First-principles data

Formula & System & Functional & Remark & Ground-state Bader charge of Ir [e] & Bader charge of Ir with the core hole (hole charge included) [e] & Initial-state Ir 4f7/2 CLS range over like atoms (max − min) [eV] \\
\hline
Ir(111), with a quarter layer of O in fcc hollows (2×2) & surface Ir atom (bonded to 9 Ir, and to Cl of the adsorbate; 1.2 Å below the adsorbate-free surface's top heavy atom; one of 3 alike) beside reacted Si2Cl6 (split into Cl2Si (on Ir and O), Cl3OSi (with O from the slab, on Ir) and Cl (on Ir)), coverage 0.98 per nm² & r2SCAN on r2SCAN+rVV10 geometries & other products may be lower & 0.08 & -0.09 & 0.21 \\